According to PBE0, orthorhombic GaB3N2P2 [#44] (+1.6% biaxial strain in the (010) plane, other dimensions held) has a calculated Eg^dir of 3.086 eV.